Computed values

According to PET-OMat-S (machine-learned potential), Sr4Cu2Al3 in C2/m has a bulk modulus B of 27 GPa.

At the r2SCAN level, Ca2Pd4SnGe3 in C222 shows a density of states within about 0.4 eV of the Fermi energy of 0.432 states/eV per atom.

According to r2SCAN+D3(BJ)-ATM, a neutral Te antisite on the Sb site (Te_{Sb}) (site 4 of 5) in BiSb5Se2Te7 in P3m1 (45 atoms per supercell) has a computed largest eigenvalue gap in the neighborhood of the Fermi level of 0.317 eV and a computed energy of the lowest unoccupied state relative to the highest occupied state of 0.000 eV.

At the r2SCAN level, Cu substituting for Au (Cu_{Au}) (site 1 of 3) in Ba3Au4 in R-3 (1/16 substitution) shows a length of lattice vector a of 15.10 Å, a lattice constant c of 6.508 Å, an average distance from the dopant site to its 8 nearest neighbors of 3.160 Å and a ΔV/V (per-atom volumes) of -0.300 %.

According to HSE06, Mn substituting for Cu (next to 10 Cu and 2 Ti) in TiCu8 in I4/mmm (1 in 24) has a density of states within about 0.4 eV of the Fermi energy of 0.358 states/eV per atom, a spin polarisation of the electronic states near the Fermi level of 18.71 % and a largest local magnetic moment (spin contribution) of 4.006 μB.

At the PBEsol level, the Ca4Rh2Zn3(100) surface in C2/m (14.5 Å thick film) shows an electron work function of 2.50 eV.

At the r2SCAN level, In7P6As in C2 shows a length of lattice vector a of 13.27 Å, a b of 5.935 Å and a lattice constant c of 9.384 Å.

According to DD-RSH-CAM, W substituting for Cd in chalcopyrite CdSiAs2 in I-42d (1 in 8) has a computed energy of the lowest unoccupied state relative to the highest occupied state of 0.742 eV.

At the r2SCAN level, a neutral Ge vacancy (site 11 of 11) in Sn5Ge11 in P1 (48-atom cell) (remark: doubtful) shows a density of states within about 0.4 eV of the Fermi energy of 0.165 states/eV per atom.

At the r2SCAN level, the Zr5Te4(101) surface in I4/m (3.6 Å thick film) shows an E_surf of 1.06 J/m2.

At the PBEsol level, Zn substituting for Ni (site 2 of 3) in Fe2Pd3Ni3 in Pmmm (1 in 12) (remark: doubtful) shows a M_tot per cell of 35.84 μB.

At the PBEsol level, Ca2RhGeSn in C2/m shows a bulk modulus B of 62 GPa.

At the PBEsol level, a neutral H interstitial in La2Au6Al in P-3m1 (27-atom cell, from the pure elements) shows a formation energy of 0.98 eV.

At the r2SCAN level, neutral interstitial N (N_{i}) in Hf3N2O3 in Cmc21 (32 atoms per supercell) shows a M_tot per cell of 1 μB and a largest local magnetic moment (spin contribution) of 0.229 μB.

According to r2SCAN, InGaPAs in P2 has a length of lattice vector a of 5.766 Å, a b of 5.821 Å and a lattice constant c of 9.100 Å.

At the HSE06 level, ZrTi2Pt3Si3 in P3m1 shows a computed direct gap E_g,dir of 2.171 eV.

According to HSE06+D3, a 2D form of Te2As2S in R-3m (2-layer slab) has an ionization potential (IP) of 5.07 eV.

According to rev-vdW-DF2, Sb substituting for Ta (4-fold site) in Ta5Si3 in Fmmm (1 in 20) has a density of states within about 0.4 eV of the Fermi energy of 0.418 states/eV per atom.

At the HSE06 level, KNa2ScBr6 in R3 shows a computed largest eigenvalue gap in the neighborhood of the Fermi level of 4.851 eV and a computed energy of the lowest unoccupied state relative to the highest occupied state of 4.851 eV.

At the HSE12s level, the Sc6Te3SeS2(010) surface in C2/m (17.4 Å thick film) shows a computed electronic band gap of 0.00 eV.

According to PBEsol, Li substituting for Cd (Li_{Cd}) in double perovskite Ba2CdWO6 in Fm-3m (1/4 substitution) (remark: doubtful) has a substitution energy E_sub of -0.14 eV.

According to HSE06, the Zr2WVC4(11-20) surface in R3m (7.9 Å thick film) has a computed electronic band gap of 0.00 eV.

At the DD-RSH-CAM level, a neutral O vacancy (site 5 of 8) in Cd3Ga2GeO8 in Cm (28-atom cell) shows a computed largest eigenvalue gap in the neighborhood of the Fermi level of 2.583 eV and a computed energy of the lowest unoccupied state relative to the highest occupied state of 2.583 eV.

At the r2SCAN level, HfTiNb2Co2Si4 in Cm shows a computed electronic band gap of 0.00 eV.